{"formula": "(0001) face of ruthenium with 25% of its hcp hollows filled by oxygen in a 2×2 superstructure", "case": "surface O atom (bonded to 3 Ru, and to Hf of the adsorbate; 0.1 Å above the adsorbate-free surface's top heavy atom) beside intact adsorbed HfCp(NMe2)3, adsorbate coverage of 0.99 per nm²", "xc": "r²SCAN ΔSCF on r²SCAN+rVV10 geometries", "remark": "its lab check passed, but had no case like this", "binding energy of the O 1s photoemission line (zero at the Fermi level, calibrated using one measured line) [eV]": 530.63}
{"formula": "amorphous InGaZnO4 of low density (4.75 g/cm³)", "case": "O atom (bonded to 1 Ga and 2 Zn; 2.79 Å from the defect) at interstitial H (charge -1; as H on metal; nearest metals Ga at 1.6 Å, Zn at 2.4 Å, Ga at 3.3 Å, Zn at 3.4 Å and Zn at 3.5 Å)", "xc": "DFT-r2SCAN", "remark": "not checked against measurements; a learned potential made the glass; usually not the lowest form at this charge; without the cell's charged background, about 0.2 eV higher per unit of positive charge; with the core hole its sign may differ", "ΔE_B(O 1s, initial state) with respect to the pristine-film O average [eV]": -0.50, "initial-state O 1s core-level binding energy shift relative to the same atom in the defect-free structure [eV]": -0.28}
{"formula": "α-cristobalite SiO2(101) with 2.4 OSiMe3 and 2.4 OH per nm²", "case": "surface Si atom (bonded to O and 3 C; 1.4 Å below the surface's top heavy atom; one of 4 alike)", "xc": "r²SCAN on r²SCAN+rVV10 geometries", "remark": "one of several forms of this termination", "Si Bader charge (ground state) [e]": 2.90, "Bader atomic charge q(Si) in the core-hole final state, hole charge counted [e]": 2.16, "difference between the highest and lowest initial-state Si 2p3/2 shifts of like atoms [eV]": 0.16}
{"formula": "a-InGaZnO (In:Ga:Zn = 2:1:2)", "case": "O atom (bonded to 1 In, 1 Ga and 2 Zn; 3.69 Å from the defect) at interstitial H (charge +1; as a hydroxyl; nearest metals In at 2.5 Å, In at 2.7 Å, In at 2.8 Å, Zn at 2.8 Å and In at 2.9 Å)", "xc": "DFT-r2SCAN", "remark": "not checked against measurements; a learned potential made the glass; includes a lasting rearrangement of the glass; without the cell's charged background, about 0.2 eV higher per unit of positive charge; with the core hole its sign may differ", "ΔE_B(O 1s, initial state) with respect to the pristine-film O average [eV]": -0.05, "initial-state O 1s core-level binding energy shift relative to the same atom in the defect-free structure [eV]": 0.15}
{"formula": "the reaction ScBr3* + AlCl2* → AlBrCl2* + ScBr2* on Al/Sc-terminated Al3Sc(111)", "xc": "r²SCAN+rVV10//rev-vdW-DF2", "remark": "this method puts whole depositions too far uphill", "ΔE of reaction with adsorbates at infinite separation [eV]": 0.90}
{"formula": "the gas-phase dissociation C2H5F → CH2FCH2 + H", "case": "parent molecule: fluoroethane", "xc": "ωB97M-V//ωB97X-D3(BJ)", "remark": "not checked against measurements", "bond cleavage energy at 0 K [eV]": 4.35}
{"formula": "a-InGaZnO (In:Ga:Zn = 3:1:2)", "case": "Zn atom (bonded to 4 O; to 5 O without the defect; 3.61 Å from the defect) at an O vacancy holding one H (charge -1; as H on metal; the missing O was bonded to 2 In, 1 Ga and 1 Zn; nearest metals Zn at 1.9 Å, Ga at 2.0 Å, In at 2.1 Å, In at 2.4 Å and Ga at 3.4 Å)", "xc": "LAK on r²SCAN geometries", "remark": "such values missed their lab check; a learned potential made the glass; it may ionize in a larger cell; metals trap two of the electrons, and in HSE06 such forms are almost never as stable as charge +1", "zinc-67 quadrupolar coupling C_Q [MHz]": 19.2}
{"formula": "gaseous SeI2", "case": "name: selenium diiodide", "xc": "binary-encounter-Bethe (BEB) theory on Hartree-Fock orbitals with an ωB97M-V threshold", "remark": "not checked against measurements", "total electron ionization (EI) cross-section maximum [Å²]": 14.5, "electron energy at the ionization cross section maximum [eV]": 54}
{"formula": "gaseous LaI2(OH)", "case": "name: hydroxodiiodolanthanum", "xc": "binary-encounter-Bethe (BEB) theory on Hartree-Fock orbitals with an ωB97M-V threshold", "remark": "not checked against measurements; Hartree-Fock's electronic state may differ from DFT's", "total electron ionization (EI) cross-section maximum [Å²]": 17.5, "electron energy at the ionization cross section maximum [eV]": 58}
{"formula": "a free-standing (01-11) film of 6 cation layers cut from hexagonal (P-3m1) La2O3", "case": "indexed on a 3.9 × 3.9 × 6.1 Å cell, 2×1 cell, with 5 HF taken up on each face per 55 Å² cell", "xc": "r²SCAN+rVV10", "remark": "not checked against measurements", "average nearest-neighbour bond length in cation plane 1 counted inwards from the surface (mean of upper and lower faces) [angstrom]": 2.481, "average nearest-neighbour bond length in cation plane 2 counted inwards from the surface (mean of upper and lower faces) [angstrom]": 2.445, "average nearest-neighbour bond length in cation plane 3 counted inwards from the surface (mean of upper and lower faces) [angstrom]": 2.461}
{"formula": "tetragonal P42/nmc ZrO2 with Cr substituting 12.5% of the cation sites and charge-compensating vacancies on 3.12% of the O sites", "case": "relaxed lattice parameters and positions (zero stress), one Zr28Cr4O62 SQS, no configurational averaging", "xc": "DFT (LDA)", "remark": "the same calculation in r2SCAN+rVV10 missed its lab check; the tetragonal cell is distorted, and is tetragonal only on average", "total energy difference with respect to the polar Pca2_1 polymorph [meV per formula unit]": -28.9}
{"formula": "charge-compensated wurtzite GaN with 2.08% of the cation sites and 2.08% of the N sites vacant", "case": "fully relaxed Ga47N47 supercell", "xc": "DFT-HSE06", "remark": "not checked against measurements", "squared thickness-mode coupling factor k_t² [%]": 1.7}
{"formula": "D011 Al3Ni", "xc": "RPBE + Boltzmann transport", "remark": "the same calculation in r2SCAN missed its lab check", "a-axis phonon-limited resistivity at 373 K [μΩ·cm]": 19.7, "phonon-limited electrical resistivity along b at 373 K [μΩ·cm]": 15.3, "c-axis phonon-limited resistivity at 373 K [μΩ·cm]": 19.5, "orientationally averaged phonon-limited resistivity at 373 K [μΩ·cm]": 17.9}
{"formula": "NCCN adsorbed on Rh(111)", "xc": "RPBE//rev-vdW-DF2", "remark": "the same calculation in rev-vdW-DF2 missed its lab check", "E_form (ref. NH3(g), CH4(g), H2(g)) [eV]": 6.00}
{"formula": "clean GaP(110)", "case": "reaction Be (adatom) + Ga (top layer) → Be (top layer) + Ga (adatom) (an adatom's exchange into the top layer), 1.25 nm² cell", "xc": "HSE06-D3(BJ)//r²SCAN+rVV10", "remark": "not checked against measurements", "energy of the products relative to the reactants [eV]": -0.91}
{"formula": "model Cu native oxide (Cu2O(100), [μ-OH] = 5.6 nm⁻²) vs. a-SiO2 ([OH] = 4.1 nm⁻²)", "case": "initial uptake of MoCl5 after the inhibitor ethanol (100 Pa; a layer with a one-molecule gap in each cell wherever it stays), precursor partial pressure 10 Pa", "xc": "transition-state theory on optB88-vdW//r²SCAN+rVV10 (no better than guessing on published processes)", "remark": "r2SCAN+rVV10 missed its lab check on sticking probabilities; first steps on ideal surfaces, not a film's selectivity; one patch of a glass that a learned potential made; the slab has a lower form; this approach missed its lab check on selectivity; uptake on oxidised Cu is rough", "log10 of the uptake rate ratio, surface-oxidized Cu versus SiO2, 250 °C": 0.0}
{"formula": "the reaction Si(CH3)2* → SiCH3* + CH3* on Ni(111)", "xc": "r²SCAN+rVV10//rev-vdW-DF2", "remark": "the same calculation in rev-vdW-DF2 missed its lab check", "activation energy (E_a) relative to the adsorbed reactant state [eV]": 0.54}
{"formula": "CC(O)C(O)O adsorbed on the Cu(111) surface", "xc": "rev-vdW-DF2", "net Bader charge of the adsorbate [e]": -1.32, "change in work function due to adsorption of one adsorbate per 0.9 nm² [eV]": 1.11, "highest harmonic wavenumber of the adsorbate [cm-1]": 1647}
{"formula": "amorphous ternary oxide containing indium and gallium in a mole ratio of 1 to 2", "case": "O atom (neighbours Ga at 1.86 Å (which has 4 O), Ga at 1.86 Å (3 O), Ga at 1.95 Å (5 O); 2.84 Å from the defect) at an O vacancy (charge +1; the missing O was bonded to 3 Ga; nearest metals Ga at 1.9 Å, Ga at 2.0 Å, Ga at 2.5 Å, In at 3.2 Å and Ga at 3.3 Å)", "xc": "LAK on r²SCAN geometries", "remark": "not checked against measurements; a learned potential made the glass; it may ionize in a larger cell; this form is never the stable one in HSE06", "oxygen-17 isotropic hyperfine coupling (HFC) [MHz]": -63.8, "¹⁷O HFC tensor principal value of least magnitude [MHz]": -56.1, "principal ¹⁷O HFCC (middle in magnitude) [MHz]": -56.1, "largest-magnitude principal component of the oxygen-17 hyperfine interaction [MHz]": -79.1}
{"formula": "amorphous Si3N4 network", "case": "one N2 molecule", "xc": "r²SCAN+rVV10", "remark": "not checked against measurements; a learned potential made the glass; for the intact gas, which may also react with the glass", "insertion energy at the most favorable site (from the gas phase, negative when bound, median across 5 cells) [eV]": 1.17, "ZPE-corrected solution energy at the most stable site (relative to the free gas, negative if bound, median of 5 cells) [eV]": 1.24}
{"formula": "the aqueous cleavage of the Si-O bond of Si(CH3)(OH)2-OSi(OH)3 (a cluster model of a low-k organosilicate) by water", "case": "3 further explicit waters, in pure water, associative path", "xc": "r²SCAN-D4/SMD//B3LYP-D4", "remark": "this method missed its lab check; in ωB97M-V/SMD it lies below a neighboring minimum, so is no barrier from that side", "Gibbs free energy of the first transition state (Si-O bond formation and 2 H transfers) relative to the separated reactants at 25 °C [kJ/mol]": 82.2, "Gibbs energy of the Si–O cleavage/H-transfer transition state TS2 at 25 °C relative to the reactants at infinite separation [kJ/mol]": 89.0}
{"formula": "amorphous Al2O3 surface with an OH density of 7.2 nm⁻²", "case": "reaction SiH2Cl2 → SiH2Cl* + Cl*, surface cell area 1.11 nm², p = 10 Pa", "xc": "transition-state theory on rev-vdW-DF2//r²SCAN+rVV10", "remark": "this method missed its lab check on sticking probabilities; a product has no bond to the surface, and might desorb; includes a surface proton's move; one patch of a glass that a learned potential made; other bonds change too; the product can fall back, so it assumes a further step that takes 1 s; the slab has a lower form; with estimated vibrations", "base-10 logarithm of the per-site net rate in s⁻¹ at 150 °C, assuming no competing reactions": -6.1, "base-10 logarithm of the per-site net rate in s⁻¹ at 250 °C, assuming no competing reactions": -7.6, "base-10 logarithm of the per-site net rate in s⁻¹ at 350 °C, assuming no competing reactions": -8.6, "base-10 logarithm of the per-site net rate in s⁻¹ at 450 °C, assuming no competing reactions": -9.3}
{"formula": "Ti2CdC MAX phase", "case": "r2SCAN lattice parameters and atomic positions", "xc": "HSE06 + Boltzmann transport with a constant mean free path", "remark": "the same calculation in r2SCAN missed its lab check; so anisotropic that a polycrystal's value can lie far from the mean", "1/(e·abs(mean R_H)) at 295 K [×10²² cm⁻³]": 1.24, "Hall mobility per nm of mean free path at 295 K [cm2/V·s]": 3.45}
{"formula": "PbZrO3", "sg": "Pbam", "case": "Cd on Pb's site, on the 4h site with 8 O neighbours at a mean 2.73 Å, with the pure elements as reservoirs", "xc": "DFT-HSE06", "remark": "not checked against measurements", "formation energy (E_F = E_g/2) [eV]": 0.56, "equilibrium charge state for a mid-gap Fermi level [e]": 0.00, "E_form at the VBM (q = +2) [eV]": -0.38, "E_form at the VBM (q = 0) [eV]": 0.56, "E_form at the VBM (q = -2) [eV]": 6.79}
{"formula": "(111)-oriented CoSi2 with a bare surface ending in the atomic planes Si, Co, Si", "case": "C atom (in C8H21N2Si; bonded to N and 3 C; C-N 1.48 Å, C-C 1.52 to 1.53 Å) of reacted SiH2(NHtBu)2 (split into C8H21N2Si (on Co and Si) and H (on Co and Si)), adsorbate coverage of 0.91 per nm²", "xc": "PBEsol ΔSCF on r²SCAN+rVV10 geometries", "remark": "its lab check passed, but had no case like this; other products may be lower; the hole is probably overscreened in this small cell; a charge-transfer final state, so the main line may lie higher", "binding energy of the C 1s photoemission line (zero at the Fermi level, calibrated using one measured line) [eV]": 286.26}
{"formula": "germanium (Ge)", "case": "H_Ge, relaxed off-site H, interstitial–vacancy-like configuration, defect charge -3", "xc": "DFT-PBEsol", "remark": "rough, as its electronic state depends on the k-points; the host's gap nearly or wholly closes in this functional; rough, as an atom is too loosely held to be harmonic; sensitive to a small gap between the defect's levels", "radial force constant for the shortest H–Ge contact (counting Ge atoms neighbouring H or its unrelaxed site) [eV/Å²]": 12.0, "H–Ge stretching force constant for the 2nd to 4th nearest Ge among the neighbors of H and of its initial site [eV/Å²]": 0.1}
{"formula": "(2×1)-reconstructed Si(100) carrying one H on every dimer atom", "case": "etch step (*Ge)(*Si)(*SiH)SiH + HCl(g) → (*Ge)(*SiH)SiHCl + *SiH (HCl breaking the Si-Si back bond; Ge in place of one of the site's Si neighbours), surface unit cell of 1.18 nm²", "xc": "rev-vdW-DF2//r²SCAN+rVV10", "remark": "not checked against measurements; other bonds change too", "reaction energy from the separated reactants to the product [eV]": -0.23}
{"formula": "fragmentation of surface-bound Mo(NH2)(CO)3 into surface-bound Mo(NH2)(CO)2 and CO on the (001) face of beta-Mo2N terminated by molybdenum and nitrogen", "xc": "rev-vdW-DF2", "remark": "this method puts whole depositions too far uphill; the surface itself rearranges", "ΔE of reaction with adsorbates at infinite separation [eV]": -0.76}
{"formula": "amorphous Ga2O3", "case": "O atom (neighbours Ga at 1.85 Å (which has 4 O), Ga at 1.88 Å (4 O), Ga at 1.92 Å (4 O); 2.38 Å from the defect) at an O vacancy (charge +2; the missing O was bonded to 3 Ga; nearest metals Ga at 2.4 Å, Ga at 2.4 Å, Ga at 3.0 Å, Ga at 3.2 Å and Ga at 3.5 Å)", "xc": "r²SCAN with half a core hole", "remark": "such values missed their lab check; a learned potential made the glass; includes a lasting rearrangement of the glass", "chemical shift of the O K absorption edge onset vs. the same atom with the defect absent [eV]": 0.01, "O K-edge XANES centroid shift (same atom, with defect minus without) [eV]": -0.47}
{"formula": "Si–As pair (neutral atoms, isolated)", "case": "lowest electronic state found, classical scattering, repulsive part of the potential, vs. center-of-mass energy", "xc": "scalar-relativistic MP2", "remark": "not checked against measurements", "diffusion cross-section Q⁽¹⁾ at E = 100 eV [Å²]": 3.29, "diffusion cross-section Q⁽¹⁾ at E = 300 eV [Å²]": 1.89, "diffusion cross-section Q⁽¹⁾ at E = 1000 eV [Å²]": 0.966, "diffusion cross-section Q⁽¹⁾ at E = 3000 eV [Å²]": 0.447}
{"formula": "clean wurtzite ZnO(10-10) surface", "case": "etch step CF4(g) → CF3 (on 1 O) + F (on 2 Zn) (CF4 breaking its C-F bond), 1.34 nm² supercell", "xc": "HSE06-D3(BJ)//r²SCAN+rVV10", "remark": "not checked against measurements", "E_act (adsorbed reactants → TS) [eV]": 2.51, "E(TS) − E(separated reactants) [eV]": 2.28, "E_a (reverse) [eV]": 3.76, "overall E_a (max. rise from any state to a later state) [eV]": 2.51}
{"formula": "cubic diamond (carbon)", "case": "As_C-B_C complex, lowest-energy configuration for each charge state", "xc": "DD-r²SCAN", "lowest principal value of the force dipole tensor at defect charge q = 0 (positive when it dilates the crystal) [eV]": 36.0, "P_2 (q = 0), elastic dipole tensor eigenvalue with P_1 ≤ P_2 ≤ P_3 (positive for expansion) [eV]": 36.3, "largest eigenvalue of the defect force-dipole tensor at charge 0 (positive when the defect expands the lattice) [eV]": 36.3}